DFT results

formula & space group & system & theory & remark & result \\
\hline
underdense amorphous InGaZnO₄ of density 5.24 g/cm³ & - & Ga atom (bonded to 4 O; 2.42 Å from the defect) at interstitial H (charge +1; as a hydroxyl; nearest metals Ga at 2.4 Å, Ga at 2.5 Å, Zn at 2.9 Å, Zn at 3.1 Å and Ga at 3.2 Å) & r2SCAN & not checked against measurements; a learned potential made the glass; without the cell's charged background, about 0.2 eV higher per unit of positive charge; with the core hole its sign may differ & initial-state Ga 1s binding energy relative to the average for gallium in the defect-free film 0.09 eV; initial-state Ga 1s core-level shift (CLS) from the same atom's binding energy in the pristine structure 0.24 eV \\
Al3V & I4/mmm & interstitial V, V-V dumbbell on V's site, lowest such form found, D022 structure & r2SCAN & - & ΔV_rel, 108-site supercell 25.4 Å³ \\
m-Hf₀.₅Zr₀.₅O₂ (-111) slab in vacuum (P21/c, 5 cation layers) & - & alternating Hf/Zr layers, coverage of 5 H₂O per 44 Å² surface cell on each side & PBEsol on r2SCAN+rVV10 geometries & not checked against measurements; some molecules are loosely bound and turn easily; sensitive to the arrangement of H & magnitude of the vacuum-level step across the film 0.10 eV \\
gas-phase dissociative ionization e⁻ + NHEt → CH2=NH⁺ + CH3 + 2 e⁻ & - & parent molecule: ethylaminyl radical & r2SCAN-D4//ωB97X-D3(BJ) & not checked against measurements & thermodynamic threshold energy at 0 K 10.55 eV \\
monoclinic HfO₂ & - & Ca dopant on a Hf site, charge -2, atom: O with 2 Hf at 1.96 to 2.04 Å and 1 Ca at 2.21 Å, 2.2 Å from the defect & r2SCAN ΔSCF & such values missed their lab check & O 1s XPS chemical shift vs. the equivalent site in the defect-free crystal -1.04 eV; O 1s BE shift referenced to the mean over O sites in the pristine host -1.29 eV; O 1s initial-state CLS vs. the equivalent site in defect-free bulk -1.06 eV; final-state contribution to the O 1s core-level shift relative to the same site in the perfect crystal 0.02 eV \\
e + PtOF₂ → F + PtOF+ + 2e (dissociative ionization, gas phase) & - & - & r2SCAN-D4//ωB97X-D3(BJ) & not checked against measurements & thermodynamic threshold energy at 0 K 13.75 eV \\
amorphous phase of In-Ga-Zn-O with 1:3:6 cation stoichiometry & - & O atom (bonded to 1 Ga and 3 Zn; 3.29 Å from the defect) at an O vacancy holding one H (charge +1; as H on metal; the missing O was bonded to 1 Ga and 3 Zn; nearest metals Zn at 1.7 Å, Zn at 1.9 Å, Zn at 2.2 Å, Ga at 2.9 Å and Zn at 2.9 Å) & HSE06 on r2SCAN geometries & such values missed their lab check; a learned potential made the glass & ¹⁷O quadrupole coupling constant (C_Q) -4.36 MHz \\
the gas-phase ion-pair formation e⁻ + GeFI → GeF⁺ + I⁻ + e⁻ & - & - & PBE0-D3(BJ)//ωB97X-D3(BJ) & not checked against measurements & thermodynamic threshold energy at 0 K 7.54 eV \\
amorphous In-Ga-Zn oxide (In:Ga:Zn = 1:4:1) & - & nearest metal to an H on metal at an O vacancy holding one H (charge +1) & HSE06 ΔSCF on r2SCAN geometries & not checked against measurements; a learned potential made the glass & 1-standard-deviation spread of the Ga 2p XPS chemical shift over the 5 sites at which that atom is gallium 0.43 eV \\
gas-phase reaction [CaCl2]2 → 2 CaCl2 & - & - & a collision-limit estimate on r2SCAN-D4//PBE0-D3(BJ) & not checked against measurements & log10(k∞,max/s⁻¹) at 200 °C -6.6; log10(k∞,max/s⁻¹) at 300 °C -2.5; log10(k∞,max/s⁻¹) at 400 °C 0.4 \\
a 6-atom W cluster on TiN(111), with a full layer of O in the places of the next N & - & lowest form found, unreacted with the surface & PBEsol & the same calculation in r2SCAN+rVV10 missed its lab check; the program warned about an electronic state; an idealized termination & E_detach (one atom to an isolated adatom) 2.03 eV \\
w-GaN:Y with Y at 33.3% of cation sites & - & (0001) epitaxial film, biaxial strain of +1%, alloy modelled by one Ga₃₂Y₁₆N₄₈ SQS, spatially uniform P reversal passing through hexagonal BN-like layers & LDA & - & half of the polarisation reversal 2P_s along the c-axis 102.1 μC/cm2 \\
SiO2 on the polar faces of GaN & - & Ga atom (bonded to 4 N at 1.89 to 2.20 Å; 2.0 Å from the defect's centre; 3.2 Å into the GaN from the interface at the N face (000-1) of GaN) at interstitial H (charge +1; 5.2 Å into the GaN from the interface at the N face (000-1) of GaN) in a stack & PBEsol ΔSCF on HSE06 geometries & atoms' shifts narrowly missed their lab check; one small model of the interface & E_B(Ga 2p, with defect) − E_B(Ga 2p, same atom without defect) 0.94 eV; initial-state term of ΔE_B(Ga 2p) relative to the same atom in the defect-free model 1.01 eV; final-state (screening) contribution to the Ga 2p binding energy shift relative to the same atom in the defect-free structure -0.07 eV \\
4H-SiC & P6₃mc & Ga dopant on a Si site, at the h site of Si, total magnetic moment 1 μ_B for q = 0 and 0 μ_B for q = -1 & DD-r2SCAN & - & generalised configuration coordinate offset ΔQ between the 0 and -1 charge states 0.81 amu^½ Å; largest shift in atomic position between the relaxed 0 and -1 charge states 0.07 Å \\
Si(001)-(2×1):Cl surface, apart from the reacting sites & - & reaction Si2H6(g) → Si2H5* + H* (dissociative adsorption) at the two atoms of one dimer (bare Si and bare Si), periodic surface cell, 2.36 nm² & transition-state theory on HSE06-D3(BJ)//r2SCAN+rVV10 with a ωB97M-V cluster correction & r2SCAN+rVV10 missed its lab check on barriers & log10 r (r in s⁻¹ per free site), from the gas phase at 1 Torr and 400 °C 4.1; log10 r (r in s⁻¹ per free site), from the gas phase at 1 Torr and 600 °C 3.6; log10 r (r in s⁻¹ per free site), from the gas phase at 1 Torr and 800 °C 3.3; log10 r (r in s⁻¹ per free site), from the gas phase at 1 Torr and 1000 °C 3.1; log₁₀ of the first-order rate constant for reaction from the adsorbed state, in s⁻¹, at 400 °C 9.9; log₁₀ of the first-order rate constant for reaction from the adsorbed state, in s⁻¹, at 600 °C 10.4 \\
w-AlN & - & interstitial S atom, minimum-energy geometry along the jump path & r2SCAN & depends on the cell's size; a rival form or path lies close; not checked against measurements & relaxation volume ΔV_rel of the -2 charge state, Fermi energy at the valence band edge 21.5 Å³; V_rel (q = -2, E_F = CBM) 8.0 Å³ \\
second transition state in the aqueous cleavage of the Ge-O bond of Ge(OH)2F-OSiH3 (a cluster model of SiGe's oxide) by HF & - & 3 further explicit waters, etchant at 1 mol/L, associative path; at this point: Ge-O forms and H transfer & ωB97M-V/SMD//B3LYP-D4 & - & bond order (Wiberg) of the Ge–O linkage to the departing fragment 0.70; IAO charge on the central Ge atom 1.82 e; leaving O atom charge (IAO) -0.99 e; Wiberg bond order of the Ge–O bond being formed 0.05 \\
gas-phase EI fragmentation pathway MoCl₂ + e⁻ → MoCl + Cl⁺ + 2e⁻ & - & - & r2SCAN-D4//ωB97X-D3(BJ) & not checked against measurements & thermodynamic threshold energy at 0 K 16.99 eV \\
Si–O bond cleavage in Si(OSiH₃)₂F-OSiH₃ (a cluster model of SiO₂) by H₃PO₄ together with H₃O⁺ in aqueous solution & - & 3 extra explicit H2O, [preassociated etchant] = 1 M, associative mechanism & LC-ωPBE-D3(BJ)/SMD//B3LYP-D4 & this method missed its lab check & free energy of the pre-reaction complex with respect to the isolated reactants at 25 °C 16.2 kJ/mol; relative Gibbs energy of TS1 (Si-O formation, 25 °C, separated reactants taken as zero) 51.8 kJ/mol; ΔG of the first intermediate (adduct) vs. separated reactants at 25 °C 39.4 kJ/mol; Gibbs free energy of the second intermediate (adduct) relative to the separated reactants at 25 °C 53.2 kJ/mol; ΔG(separated reactants → Si-O cleavage TS3) at 25 °C 57.1 kJ/mol; G(product complex) − G(separated reactants) at 25 °C 30.4 kJ/mol \\
aluminum- and fluorine-doped TiO₂ anatase (2 Al in place of titanium and 2 F in place of oxygen in 8 formula units) & - & lowest-energy configuration found, zero stress, space group P2221 & r2SCAN+rVV10 & not checked against measurements & ECN of Al 5.8; maximum aluminum offset with respect to its site in the ideal structure 0.12 Å; maximum oxygen offset with respect to its site in the ideal structure 0.15 Å; maximum fluorine offset with respect to its site in the ideal structure 0.21 Å \\
Mo(110), with half a layer of O in threefold hollows (2×1) & - & surface Mo atom (bonded to 2 O, H and 10 Mo; 1.1 Å below the adsorbate-free surface's top heavy atom; one of 2 alike) beside the adsorbed product of the step H2 → H* + H* (H2 dissociates at a bond to H), coverage 0.89 per nm² & RPBE ΔSCF on r2SCAN+rVV10 geometries & the product may have lower forms & Mo 3d5/2 core-level binding energy relative to E_F (calibrated against one experimental peak) 228.25 eV; binding energy offset of the molybdenum 3d5/2 photoemission peak from the substrate's own peak 0.35 eV \\
sp²-hybridized amorphous BN & - & one HF molecule, lowest-energy solute site in one amorphous cell, centred 2.79 Å from the nearest atom of the solute-free host, minimum solute–host separation r(H–N) = 1.75 Å & r2SCAN on r2SCAN+rVV10 geometries & not checked against measurements; the glass is a bond-switching model; for the intact gas, which may also react with the glass & solution energy (relative to the free gas, negative if bound) -0.50 eV \\
zinc-blende InP & - & Sn dopant on an In site, N_defect = 1e20 cm^-3, charge state +1, free-carrier scattering omitted & PBEsol (partly with r2SCAN force constants) + T-matrix and Boltzmann transport & the same calculation in r2SCAN missed its lab check on dopants that give free carriers; the defect's scattering is probably a little low & lattice thermal conductivity at 300 K with defect scattering from force-constant changes only 41.7 W m⁻¹ K⁻¹ \\
(111) surface of iridium with 25% of its fcc hollows occupied by oxygen in a 2×2 superstructure & - & C atom (bonded to H, 2 C and Hf; one of 5 alike) of intact adsorbed HfCp(NMe2)3, coverage = 0.98/nm2 & RPBE ΔSCF on r2SCAN+rVV10 geometries & its lab check passed, but had no case like this & C 1s core-level binding energy relative to E_F (calibrated against one experimental peak) 284.53 eV \\